Task: estimate the PBEsol result for CuGa₂Te₄ [P4̄2m].
Answer: energy of formation -0.2 eV per atom

Q: What does MACE-MPA-0 (machine-learned potential) give for TaAu₃ [P4/nmm]?
A: The energy of formation is 0.0 eV per atom.

Task: estimate the SOGGA result for Cd₂GeSiP₄ [I4̄].
Answer: energy of formation -0.1 eV per atom

Q: What does SevenNet-l3i5 (machine-learned potential) give for Pb₃CdTeS₃ [Pmmm]?
A: The energy of formation is -0.4 eV per atom.

Task: estimate the PET-OMat-S (machine-learned potential) result for Rb2Zn2PAs [P-6m2].
Answer: energy of formation -0.4 eV per atom

Q: What does HSE06 give for Mg₂Mn₂SiGe [Imma] (remark: not the ground state)?
A: The energy of formation is -0.2 eV per atom.

Task: estimate the HSE06 result for L21 MnCo₂Sb.
Answer: energy of formation -0.3 eV per atom

Task: estimate the PBEsol result for CsRbNa2Ti2O6 [Amm2].
Answer: energy of formation -2.5 eV per atom

Q: What does r²SCAN give for MgSi [Pnma]?
A: The energy of formation is 0.0 eV per atom.

Q: What does PBEsol give for MgSc₂B₆ [P6/mmm]?
A: The energy of formation is -0.6 eV per atom.

Task: estimate the r2SCAN+rVV10 result for CdZnPbO₄ [Imma].
Answer: energy of formation -1.3 eV per atom

Task: estimate the BLYP result for TaWMo2C4 [P3m1] (remark: doubtful: it includes the strain energy of another functional's geometry).
Answer: energy of formation -0.2 eV per atom

Q: What does SevenNet-0 (machine-learned potential) give for BaAuSi₂P₃ [P2₁/m]?
A: The energy of formation is -0.5 eV per atom.

Task: estimate the PBEsol result for CsAu₃Te₂ [P3̄m1] (remark: doubtful: two programs disagree under PBEsol).
Answer: energy of formation -0.3 eV per atom

Task: estimate the PBEsol result for AgCu₂Sn [Amm2].
Answer: energy of formation 0.0 eV per atom

Q: What does MACE-MPA-0 (machine-learned potential) give for ZrAuIn [F4̄3m]?
A: The energy of formation is -0.4 eV per atom.